Computed values

## CrB-type BNb (Cmcm)
r²SCAN results
net magnetic moment μ: 0.0 μB/atom

## BGdO3 (C2/c), temperature: 300
Boltzmann equation in r2SCAN results
remark: without scattering by spins
avg. lattice thermal conductivity (LTC) at 300 K with the r2SCAN meta-GGA: 7.1 W m-1 K-1
r2SCAN BTE phonon thermal conductivity κph in the direction of poorest heat conduction at 300 K: 6.48 W m-1 K-1
lattice thermal conductivity anisotropy ratio κ_max/κ_min at 300 K (BTE, r2SCAN): 1.27

## L12 Al3Sc
GGA-PBEsol results
ρ(300 K) for 8 nm × 8 nm wire: 26.2 μΩ·cm

## BiKSr (Pnma)
r2SCAN, at 300 K with vibrations results
equilibrium volume at 300 K (r2SCAN + phonons): 42.85 Å^3/atom